DFT results

r2SCAN+rVV10 gives NbTeIBr2 in P2/c a V/N of 32.1 Å³ per atom.

a study of an altermagnet's splitting in HSE06 (with r2SCAN's k-mesh correction) predicts that Fe2ReO6 in P42/mnm has a mean altermagnetic spin-splitting energy calculated with the HSE06 hybrid functional of 0.119 eV.

HSE predicts that Cd3Sb2 in P42/nmc has a calculated bandgap energy of 0.18 eV.

r2SCAN+rVV10 gives BaTiN2 in P4/nmm a theoretical density of 5.61 g/cm^3, an energy above the convex hull of competing phases of -125 meV/atom and an energy of cohesion of 5.78 eV per atom.

r2SCAN with spin-orbit coupling in second variation gives BaMgMnBi2 in I-4m2 a μ_orb of the most magnetic atom (r2SCAN) of 0.070 μB.

HSE gives Ag2SnTe3 in Imm2 a V/N of 33.8 Å³ per atom.

GGA-PBE predicts that NbCo3B4 in P63/m has a theoretical density of 7.35 g/cm^3, an energy of cohesion of 6.29 eV per atom and a density of states at the Fermi level of 0.90 per eV per atom.

GGA-PBE gives HfIr3B in Pm-3m a V/N of 14.4 Å³ per atom.

r²SCAN predicts that a Co2Al3(11-20) slab in P-3m1 has a specific surface energy of 1.88 J/m².

r2SCAN+rVV10 gives CsAuBr2 in C2/c a theoretical density of 5.59 g/cm^3 and an energy of cohesion of 2.99 eV per atom.

HSE predicts that Mg2MnAl2N5 in C2 has a calculated bandgap energy of 2.17 eV.

HSE gives Cs2BiInBr6 in I4/m a calculated bandgap energy of 1.41 eV.